With rev-vdW-DF2, we obtain for W(CH2)(CH3) adsorbed on W(110) a shortest W(adsorbate)–W(surface) bond length of 2.48 Å, a shortest C–W bond length between adsorbate and surface of 2.22 Å, a shortest H–W bond length between adsorbate and surface of 2.04 Å, a d_max(W-C) within the adsorbate of 2.21 Å and a d_max(C-H) within the adsorbate of 1.20 Å.